First-principles data

Au<sub>5</sub>Pd<sub>5</sub>La<sub>2</sub> in No. 164, yttrium incorporated on the lanthanum sublattice, 1 in 6; PBE; N(E) within ~0.4 eV of E<sub>F</sub> 0.406 states/eV per atom
Zn<sub>4</sub>AuY in No. 191, silver incorporated on the gold sublattice, 16.7% Ag; r2SCAN; N(E) within ~0.4 eV of E<sub>F</sub> 0.368 states/eV per atom
Ta5NbC6 in Pmmm; LDA (remark: doubtful); N(E) within ~0.4 eV of E<sub>F</sub> 0.315 states/eV per atom
Ti3IrSi4 in Pm, Ge substituting for Si (site 2 of 4), 25% Ge; r2SCAN (remark: doubtful: the average over energy may be far from the value at the Fermi level itself, and can even change the other way); N(E) within ~0.4 eV of E<sub>F</sub> 0.499 states/eV per atom